DFT results

ordered Cd0.25Hg0.75Se0.25Te0.75 [No. 38] by Stillinger-Weber (force field) → lowest optical phonon at the zone centre (negative if imaginary) 41.19 cm⁻¹
BeHgZnS3 [Imm2] by PBEsol → lowest optical phonon at the zone centre (negative if imaginary) 37.98 cm⁻¹
YZrZnCd [I4/mmm] by PET-MAD-S 1.6 (machine-learned potential) → lowest optical phonon at the zone centre (negative if imaginary) 57.38 cm⁻¹
In6NP5 [No. 25] by PBEsol → lowest optical phonon at the zone centre (negative if imaginary) 47.09 cm⁻¹
CoSiTi [No. 189], -1.2% uniaxial deformation along [11-20] by PBEsol → lowest optical phonon at the zone centre (negative if imaginary) 99.11 cm⁻¹
BaCdEu4 [No. 123], at the lattice parameters of BaEu4Y by PET-OMat-S (machine-learned potential) → lowest optical phonon at the zone centre (negative if imaginary) 24.18 cm⁻¹
CsCl-type AlPd, +1.2% (001) biaxial strain by EAM (force field) → lowest optical phonon at the zone centre (negative if imaginary) 204.0 cm⁻¹
InPt2Zn [No. 25] by PBEsol → lowest optical phonon at the zone centre (negative if imaginary) 47.34 cm⁻¹
BCHf2 [No. 141] by SevenNet-l3i5 (machine-learned potential) → lowest optical phonon at the zone centre (negative if imaginary) 109.9 cm⁻¹
PdV5 [No. 65] by PBEsol → lowest optical phonon at the zone centre (negative if imaginary) 141.3 cm⁻¹, electron-phonon coupling constant λ 0.455, electrons' mean free path at 300 K 4.258 nm
La3S6Y [No. 156] by r2SCAN → lowest optical phonon at the zone centre (negative if imaginary) 53.60 cm⁻¹, mean electronic relative permittivity 6.257, long-wavelength refractive index (mean over directions) 2.501, birefringence (extraordinary less ordinary index) -0.040
CsH2NaPd [No. 107] by r2SCAN → lowest optical phonon at the zone centre (negative if imaginary) -29.64 cm⁻¹
VPt5 [Cmmm], on the lattice of TiPt5 by PBEsol → lowest optical phonon at the zone centre (negative if imaginary) 92.41 cm⁻¹
Ag2Cu3Zn [No. 123] by r2SCAN → lowest optical phonon at the zone centre (negative if imaginary) 77.26 cm⁻¹
Ca4Fe [No. 221], at the lattice parameters of Ca4Pt by HSE06 → lowest optical phonon at the zone centre (negative if imaginary) 49.87 cm⁻¹
FeB-type HfSi [Pnma], at 7.5 GPa by HSE06 → lowest optical phonon at the zone centre (negative if imaginary) 121.7 cm⁻¹